Q: What does DFT (r2SCAN) give for Nb$_{2}$CrB$_{2}$ in P4/mbm, no. 127?
A: The shear modulus G is 201 GPa and the elastic modulus (E) is 482 GPa.

Q: What does r2SCAN+rVV10 give for Cu$_{2}$Ge$_{2}$Se$_{3}$ in I2$_{1}$3, no. 199?
A: The shear modulus G is 13 GPa and the elastic modulus (E) is 36 GPa.

Q: What does DFT (r2SCAN) give for FeRuIrGe in P2$_{1}$/m, no. 11?
A: The shear modulus G is 91 GPa and the elastic modulus (E) is 243 GPa.

Task: estimate the DFT (r2SCAN) result for Sr$_{3}$Al$_{2}$F$_{12}$ in Ia$\bar{3}$d, no. 230.
Answer: shear modulus G 26 GPa and elastic modulus (E) 67 GPa

Q: What does DFT (r2SCAN) give for GdMgAlO$_{4}$ in Pmc2$_{1}$, no. 26?
A: The shear modulus G is 106 GPa and the elastic modulus (E) is 267 GPa.

Q: What does DFT (r2SCAN) give for Hf$_{3}$Os$_{4}$Ga in Im$\bar{3}$m, no. 229?
A: The shear modulus G is 119 GPa and the elastic modulus (E) is 306 GPa.

Q: What does DFT (r2SCAN) give for BaSrCaH$_{4}$F$_{2}$ in I4mm, no. 107?
A: The shear modulus G is 26 GPa and the elastic modulus (E) is 65 GPa.

Q: What does DFT (r2SCAN) give for Gd$_{2}$GaHf$_{3}$N$_{3}$ in C2/m, no. 12?
A: The shear modulus G is 108 GPa and the elastic modulus (E) is 265 GPa.

Q: What does DFT (r2SCAN) give for tugarinovite (MoO$_{2}$)?
A: The shear modulus G is 133 GPa and the elastic modulus (E) is 344 GPa.

Q: What does DFT (r2SCAN) give for Y$_{2}$PaRu in Pnma, no. 62?
A: The shear modulus G is 32 GPa and the elastic modulus (E) is 82 GPa.

Q: What does DFT (r2SCAN) give for Cu$_{6}$GaGe in P4/mmm, no. 123?
A: The shear modulus G is 50 GPa and the elastic modulus (E) is 136 GPa.

Task: estimate the DFT (r2SCAN) result for WRe$_{5}$Ga$_{6}$Si$_{6}$ in Cmm2, no. 35.
Answer: shear modulus G 154 GPa and elastic modulus (E) 374 GPa

Task: estimate the r2SCAN+U result for Ca$_{2}$VWO$_{6}$ in P2$_{1}$/c, no. 14.
Answer: shear modulus G 87 GPa and elastic modulus (E) 221 GPa

Q: What does DFT (r2SCAN) give for Sr$_{11}$CaSi$_{4}$Se$_{10}$ in P2$_{1}$/m, no. 11?
A: The shear modulus G is 26 GPa and the elastic modulus (E) is 64 GPa.

Task: estimate the r2SCAN+rVV10 result for Cs$_{2}$Ni$_{3}$Ge$_{5}$ in R$\bar{3}$m, no. 166.
Answer: shear modulus G 17 GPa and elastic modulus (E) 42 GPa

Task: estimate the DFT (r2SCAN) result for Ba6Ti4Nb4O19 in Amm2.
Answer: shear modulus G 78 GPa and elastic modulus (E) 196 GPa